Compound, Case, Functional, Remark, Result
4L MoS2 (AbA/BcB/CaC/AbA), "sites lettered from the bottom, anions in capitals", DFT-LDA, not checked against measurements, Δz between the facing atomic planes of layers 1 and 2 (bottom layer = 1) 2.890 angstrom; Δz between the facing atomic planes of layers 2 and 3 (bottom layer = 1) 2.895 angstrom; Δz between the facing atomic planes of layers 3 and 4 (bottom layer = 1) 2.891 angstrom
5-layer stack of WS2 in AbA BaB AcA CaC AcA stacking, "sites lettered from the bottom, anions in capitals", r2SCAN+rVV10, -, Δz between the facing atomic planes of layers 1 and 2 (bottom layer = 1) 3.133 angstrom; Δz between the facing atomic planes of layers 2 and 3 (bottom layer = 1) 3.116 angstrom; Δz between the facing atomic planes of layers 3 and 4 (bottom layer = 1) 3.124 angstrom; Δz between the facing atomic planes of layers 4 and 5 (bottom layer = 1) 3.133 angstrom
4-layer stack of BN in Ab Bc Cb Ba stacking, "sites lettered from the bottom, anions in capitals", rev-vdW-DF2, not checked against measurements, Δz between the facing atomic planes of layers 1 and 2 (bottom layer = 1) 3.273 angstrom; Δz between the facing atomic planes of layers 2 and 3 (bottom layer = 1) 3.277 angstrom; Δz between the facing atomic planes of layers 3 and 4 (bottom layer = 1) 3.270 angstrom
"few-layer WSe2 (N = 3, stacking order AbA BcB AbA)", "sites lettered from the bottom, anions in capitals", optB86b-vdW, not checked against measurements, Δz between the facing atomic planes of layers 1 and 2 (bottom layer = 1) 3.196 angstrom; Δz between the facing atomic planes of layers 2 and 3 (bottom layer = 1) 3.196 angstrom
"stack of MoSe2, MoSe2 and WSe2 (bottom to top) in AbA CaC BcB stacking", "sites lettered from the bottom, anions in capitals, strained to a common lattice", r2SCAN+rVV10, not checked against measurements, Δz between the facing atomic planes of layers 1 and 2 (bottom layer = 1) 3.249 angstrom; Δz between the facing atomic planes of layers 2 and 3 (bottom layer = 1) 3.259 angstrom
6-layer stack of InSe in AbbA BccB CaaC AbbA BccB CaaC stacking, "sites lettered from the bottom, anions in capitals", optB86b-vdW, not checked against measurements, Δz between the facing atomic planes of layers 1 and 2 (bottom layer = 1) 3.014 angstrom; Δz between the facing atomic planes of layers 2 and 3 (bottom layer = 1) 3.007 angstrom; Δz between the facing atomic planes of layers 3 and 4 (bottom layer = 1) 3.005 angstrom; Δz between the facing atomic planes of layers 4 and 5 (bottom layer = 1) 3.007 angstrom; Δz between the facing atomic planes of layers 5 and 6 (bottom layer = 1) 3.015 angstrom
"stack of α-In2Se3 (fourfold side down), α-In2Se3 (fourfold side down) and α-In2Se3 (fourfold side up) (bottom to top) in AbBcA BaAcB AcBbA stacking", "sites lettered from the bottom, anions in capitals", optB86b-vdW, "not checked against measurements; rough, as the gap is nearly or fully closed", Δz between the facing atomic planes of layers 1 and 2 (bottom layer = 1) 2.991 angstrom; Δz between the facing atomic planes of layers 2 and 3 (bottom layer = 1) 2.821 angstrom
monolayer WS2 sandwiched between two MoS2 monolayers in AbA BcB CaC registry (lettered from the bottom), "sites lettered from the bottom, anions in capitals, strained to a common lattice", DFT-LDA, not checked against measurements, Δz between the facing atomic planes of layers 1 and 2 (bottom layer = 1) 2.922 angstrom; Δz between the facing atomic planes of layers 2 and 3 (bottom layer = 1) 2.914 angstrom